Computed values

Within r2SCAN+rVV10, HfCl4 adsorbed on a full inhibitor layer of 1,3-dimethylimidazol-2-ylidene (bound by IMe + H* → C5H9N2*; 0.7 per nm²) on amorphous SiO2 with 4.1 OH/nm² (1.45 nm² supercell) (remark: not checked against measurements; includes a rearrangement of the surface; one patch of a glass that a learned potential made; the slab has a lower form) is found to have a molecular adsorption energy (negative if bound) of -2.37 eV.

Tetrakis(tert-butoxo)hafnium adsorbed on a full inhibitor layer of acetylacetone (enol) (bound by Hacac + NH2* → C5H7O2* + NH3; 3.4 per nm²), less one molecule per cell, on amorphous Si3N4 surface with 4.3 NH2 nm⁻² and 4.3 NH nm⁻² (1.16 nm² supercell) was studied in optB88-vdW//r2SCAN+rVV10 (remark: not checked against measurements; crowded by its periodic images; one patch of a glass that a learned potential made; the slab has a lower form), where its molecular adsorption energy (negative if bound) equals -1.73 eV.

Within rev-vdW-DF2//r2SCAN+rVV10, tetrakis(tert-butoxo)hafnium adsorbed on a full inhibitor layer of acetylacetone (enol) (bound by Hacac → C5H7O2* + ½ H2; 2.5 per nm²), less one molecule per cell, on bare Ru(0001) (1.57 nm² cell) (remark: not checked against measurements) is found to have a molecular adsorption energy (negative if bound) of -1.05 eV.